HSE06 on r2SCAN geometries predicts that an O atom (bonded to 3 Ga and 1 Zn; to 2 Ga and 1 Zn without the defect; 2.89 Å from the defect) at interstitial H (charge -1; as a hydroxyl; nearest metals Zn at 2.2 Å, Ga at 2.6 Å, Ga at 2.7 Å, Ga at 2.8 Å and Ga at 2.9 Å) in gallium zinc oxide (amorphous, 5 Ga per 1 Zn) (remark: such values missed their lab check; a learned potential made the glass; metals trap two of the electrons; includes a lasting rearrangement of the glass) has an oxygen-17 quadrupolar coupling C_Q of -2.99 MHz. DFT (r2SCAN) predicts that an O atom (bonded to 3 In and 1 Ga; 2.91 Å from the defect) at an O vacancy (charge +2; the missing O was bonded to 3 In and 1 Ga; nearest metals In at 2.3 Å, In at 2.4 Å, Ga at 2.4 Å, In at 2.5 Å and Ga at 3.7 Å) in a-InGaZnO (In:Ga:Zn = 3:2:1) (remark: such values missed their lab check; a learned potential made the glass; the sign means little, as η is near 1) has an oxygen-17 quadrupolar coupling C_Q of 1.22 MHz and a quadrupolar asymmetry parameter η_Q of 0.92. DFT (r2SCAN) gives an O atom (bonded to 2 In and 1 Ga; 3.38 Å from the defect) at an O vacancy (charge +2; the missing O was bonded to 2 In and 2 Ga; nearest metals In at 2.0 Å, Ga at 2.3 Å, Ga at 2.4 Å, In at 2.5 Å and In at 3.5 Å) in indium gallium oxide (amorphous, 1 In per 2 Ga) (remark: such values missed their lab check; a learned potential made the glass; the sign means little, as η is near 1) an oxygen-17 quadrupolar coupling C_Q of -2.79 MHz and a quadrupolar asymmetry parameter η_Q of 0.93. LAK on r2SCAN geometries gives an O atom (bonded to 1 In and 3 Zn; 3.50 Å from the defect) at interstitial H (charge -1; as a hydroxyl; nearest metals Zn at 2.3 Å, Zn at 2.4 Å, Zn at 2.5 Å, In at 2.9 Å and Zn at 2.9 Å) in a-InGaZnO (In:Ga:Zn = 5:1:6) (remark: such values missed their lab check; a learned potential made the glass; it may ionize in a larger cell; metals trap two of the electrons, and in HSE06 such forms are almost never as stable as charge +1; includes a lasting rearrangement of the glass) an oxygen-17 quadrupolar coupling C_Q of 3.23 MHz. LAK on r2SCAN geometries predicts that an O atom (bonded to 1 In and 2 Ga; 3.54 Å from the defect) at an O vacancy with one H 4.3 Å away (charge -1; as H on metal; the missing O was bonded to 1 In and 2 Ga; the metals nearest to the vacant site are Ga at 1.6 Å, Ga at 1.7 Å, In at 1.8 Å, Ga at 2.7 Å and Ga at 4.2 Å) in indium gallium oxide (amorphous, 1 In per 1 Ga) (remark: such values missed their lab check; a learned potential made the glass; metals trap two of the electrons, and in HSE06 such forms are almost never as stable as charge +1) has an oxygen-17 quadrupolar coupling C_Q of 5.38 MHz. r2SCAN with semicore states gives an O atom (bonded to 3 Ga at 1.86 to 1.88 Å) (the lower in coupling of 2 such) in a-InGaZnO (In:Ga:Zn = 1:4:1) (defect-free, quenched sample 4) (remark: such values missed their lab check; a learned potential made the glass) an oxygen-17 quadrupolar coupling C_Q of 4.86 MHz. DFT (r2SCAN) gives an O atom (bonded to 3 In; 3.34 Å from the defect) at interstitial H (charge -1; as H on metal; nearest metals Zn at 1.7 Å, In at 1.9 Å, In at 3.1 Å, Zn at 3.2 Å and In at 3.2 Å) in amorphous In-Ga-Zn oxide (In:Ga:Zn = 4:1:1) (remark: such values missed their lab check; a learned potential made the glass; usually not the lowest form at this charge) an oxygen-17 quadrupolar coupling C_Q of 3.37 MHz and a quadrupolar asymmetry parameter η_Q of 0.53. LAK on r2SCAN geometries gives an O atom (bonded to 3 Zn at 1.90 to 1.95 Å) in gallium zinc oxide (amorphous, 1 Ga per 1 Zn) (defect-free, quenched sample 5) (remark: such values missed their lab check; a learned potential made the glass) an oxygen-17 quadrupolar coupling C_Q of 2.48 MHz. DFT (r2SCAN) gives an O atom (bonded to 3 In and 1 Ga; 3.87 Å from the defect) at an O vacancy holding one H (charge +1; as H on metal; the missing O was bonded to 1 In and 2 Zn; nearest metals Zn at 1.9 Å, Zn at 2.0 Å, In at 2.1 Å, In at 3.3 Å and Ga at 3.4 Å) in amorphous In-Ga-Zn oxide (In:Ga:Zn = 3:1:2) (remark: such values missed their lab check; a learned potential made the glass) an oxygen-17 quadrupolar coupling C_Q of -2.59 MHz and a quadrupolar asymmetry parameter η_Q of 0.77. LAK on r2SCAN geometries gives an O atom (bonded to 2 In and 2 Zn; 3.58 Å from the defect) at an O vacancy (charge +2; the missing O was bonded to 1 In and 3 Zn; nearest metals Zn at 1.8 Å, In at 2.5 Å, Zn at 2.5 Å, Zn at 2.6 Å and In at 3.3 Å) in indium zinc oxide (amorphous, 1 In per 2 Zn) (remark: such values missed their lab check; a learned potential made the glass; includes a lasting rearrangement of the glass) an oxygen-17 quadrupolar coupling C_Q of 2.80 MHz. DFT (r2SCAN) gives an O atom (bonded to 3 Ga; 2.83 Å from the defect) at an O vacancy (charge 0; the missing O was bonded to 2 Ga and 1 Zn; nearest metals Zn at 1.5 Å, Ga at 1.6 Å, Ga at 1.8 Å, Ga at 3.1 Å and Ga at 3.3 Å) in gallium zinc oxide (amorphous, 2 Ga per 1 Zn) (remark: such values missed their lab check; a learned potential made the glass) an oxygen-17 quadrupolar coupling C_Q of 5.39 MHz and a quadrupolar asymmetry parameter η_Q of 0.58. DFT (r2SCAN) gives an O atom (bonded to 2 Ga and 1 Zn; 2.43 Å from the defect) at an O vacancy (charge +2; the missing O was bonded to 3 In and 1 Ga; nearest metals In at 2.2 Å, In at 2.3 Å, In at 2.5 Å, Ga at 2.6 Å and Ga at 3.1 Å) in a-InGaZnO (In:Ga:Zn = 2:1:3) (remark: such values missed their lab check; a learned potential made the glass) an oxygen-17 quadrupolar coupling C_Q of 4.57 MHz and a quadrupolar asymmetry parameter η_Q of 0.57. HSE06 on r2SCAN geometries gives an O atom (bonded to 1 In and 2 Zn; to 2 In and 2 Zn without the defect; 3.13 Å from the defect) at interstitial H (charge -1; as a hydroxyl; nearest metals Zn at 2.5 Å, In at 2.7 Å, In at 2.9 Å, In at 2.9 Å and In at 3.1 Å) in indium zinc oxide (amorphous, 5 In per 1 Zn) (remark: such values missed their lab check; a learned potential made the glass; it may ionize in a larger cell; metals trap two of the electrons, and in HSE06 such forms are almost never as stable as charge +1; includes a lasting rearrangement of the glass) an oxygen-17 quadrupolar coupling C_Q of 3.92 MHz. LAK on r2SCAN geometries predicts that an O atom (bonded to 3 In and 1 Ga; to 2 In and 1 Ga without the defect; 3.04 Å from the defect) at an O vacancy holding one H (charge -1; as H on metal; the missing O was bonded to 2 In and 2 Zn; nearest metals Zn at 1.7 Å, Zn at 1.9 Å, In at 2.4 Å, Zn at 2.5 Å and Ga at 3.2 Å) in a-InGaZnO (In:Ga:Zn = 3:1:1) (remark: such values missed their lab check; a learned potential made the glass; it may ionize in a larger cell; metals trap two of the electrons, and in HSE06 such forms are almost never as stable as charge +1; includes a lasting rearrangement of the glass) has an oxygen-17 quadrupolar coupling C_Q of 3.43 MHz. LAK on r2SCAN geometries predicts that an O atom (bonded to 4 Zn at 1.87 to 2.11 Å) in gallium zinc oxide (amorphous, 1 Ga per 2 Zn) (defect-free, quenched sample 4) (remark: such values missed their lab check; a learned potential made the glass) has an oxygen-17 quadrupolar coupling C_Q of 2.51 MHz. LAK on r2SCAN geometries predicts that an O atom (bonded to 3 Ga; 3.70 Å from the defect) at an O vacancy with one H 2.9 Å away (charge -1; as H on metal; the missing O was bonded to 4 Ga; the metals nearest to the vacant site are Ga at 1.4 Å, Ga at 1.5 Å, Ga at 2.4 Å, Ga at 3.5 Å and Ga at 3.8 Å) in amorphous In-Ga oxide (In:Ga = 1:5) (remark: such values missed their lab check; a learned potential made the glass; metals trap two of the electrons, and in HSE06 such forms are almost never as stable as charge +1) has an oxygen-17 quadrupolar coupling C_Q of 4.74 MHz. LAK on r2SCAN geometries predicts that an O atom (bonded to 2 Ga; 3.71 Å from the defect) at an O vacancy holding one H (charge +1; as H on metal; the missing O was bonded to 3 Ga; nearest metals Ga at 1.7 Å, Ga at 2.1 Å, Ga at 2.3 Å, Ga at 3.3 Å and Ga at 3.3 Å) in amorphous Ga2O3 (remark: such values missed their lab check; a learned potential made the glass) has an oxygen-17 quadrupolar coupling C_Q of 5.61 MHz. LAK on r2SCAN geometries gives an O atom (bonded to 4 In at 2.11 to 2.46 Å) in amorphous In-Ga-Zn oxide (In:Ga:Zn = 10:1:1) (defect-free, quenched sample 7) (remark: such values missed their lab check; a learned potential made the glass) an oxygen-17 quadrupolar coupling C_Q of 1.52 MHz. LAK on r2SCAN geometries predicts that an O atom (bonded to 1 Ga and 2 Zn; 3.81 Å from the defect) at interstitial H (charge -1; as H on metal; nearest metals Zn at 1.6 Å, Zn at 1.8 Å, Zn at 3.1 Å, Zn at 3.2 Å and Ga at 3.3 Å) in gallium zinc oxide (amorphous, 1 Ga per 5 Zn) (remark: such values missed their lab check; a learned potential made the glass; usually not the lowest form at this charge) has an oxygen-17 quadrupolar coupling C_Q of 4.49 MHz. LAK on r2SCAN geometries gives an O atom (bonded to 1 Ga and 2 Zn at 1.90 to 1.96 Å) in amorphous InGaZnO4 (cooled at 3 K/ps) (defect-free, quenched sample 6) (remark: such values missed their lab check; a learned potential made the glass) an oxygen-17 quadrupolar coupling C_Q of 4.54 MHz. DFT (r2SCAN) gives an O atom (bonded to 2 Ga and 2 Zn; to 2 Ga and 1 Zn without the defect; 3.34 Å from the defect) at an O vacancy (charge 0; the missing O was bonded to 1 Ga and 2 Zn; nearest metals Zn at 1.6 Å, Ga at 1.6 Å, Zn at 2.1 Å, Zn at 3.3 Å and Ga at 3.3 Å) in a-InGaZnO (In:Ga:Zn = 1:1:2) (remark: such values missed their lab check; a learned potential made the glass; includes a lasting rearrangement of the glass) an oxygen-17 quadrupolar coupling C_Q of 4.12 MHz and a quadrupolar asymmetry parameter η_Q of 0.23. DFT (r2SCAN) predicts that an O atom (bonded to 3 In and 1 Ga; 2.74 Å from the defect) at an O vacancy (charge 0; the missing O was bonded to 2 In and 2 Ga; nearest metals Ga at 1.7 Å, In at 1.9 Å, Ga at 2.6 Å, In at 2.7 Å and Ga at 3.6 Å) in a-InGaZnO (In:Ga:Zn = 2:3:1) (remark: such values missed their lab check; a learned potential made the glass) has an oxygen-17 quadrupolar coupling C_Q of -1.35 MHz and a quadrupolar asymmetry parameter η_Q of 0.43. DFT (r2SCAN) gives an O atom (bonded to 1 In and 3 Zn; 3.11 Å from the defect) at an O vacancy (charge +2; the missing O was bonded to 2 In and 2 Zn; nearest metals In at 2.1 Å, Zn at 2.2 Å, In at 2.6 Å, Zn at 2.8 Å and In at 3.4 Å) in a-InGaZnO (In:Ga:Zn = 5:1:3) (remark: such values missed their lab check; a learned potential made the glass) an oxygen-17 quadrupolar coupling C_Q of 2.44 MHz and a quadrupolar asymmetry parameter η_Q of 0.79. r2SCAN with semicore states gives an O atom (bonded to 1 In and 2 Ga at 1.84 to 2.18 Å) in a-InGaZnO (In:Ga:Zn = 1:2:1) (defect-free, quenched sample 7) (remark: such values missed their lab check; a learned potential made the glass) an oxygen-17 quadrupolar coupling C_Q of 4.78 MHz.